Computed values

According to HSE06 hybrid DFT, Al4 Fe1 Pd3 [No. 123] has an elastic stiffness coefficient c33 of 244.8 GPa, an elastic stiffness coefficient c44 of 101.3 GPa, a ν_VRH of 0.289, a longitudinal wave speed c_L in a polycrystal of 6.206 km/s, a transverse wave speed c_T in a polycrystalline solid of 3.378 km/s and a Debye temperature derived from elastic moduli of 471.8 K.